First-principles data

| formula | symmetry | system | functional | specific surface energy [J/m²] |
|---|---|---|---|---|
| (100)-oriented Al<sub>2</sub>Au<sub>2</sub>Y surface | I4/mmm | 10.2 Å thick film | r2SCAN+D3(BJ) | 1.67 |